DFT results

r2SCAN+rVV10 run on m-phase Hf0.5Zr0.5O2 (P21/c) containing scandium at 9.38% and vanadium at 9.38% of all cations, zero pressure, one Hf13Zr13Sc3V3O64 SQS finished: Born effective charge Z* of Sc (average) = 3.94 e, Born effective charge Z* of Hf (average) = 5.27 e, Born effective charge Z* of Zr (average) = 5.33 e, Born effective charge Z* of V (average) = 5.60 e, Born effective charge Z* of O (average) = -2.60 e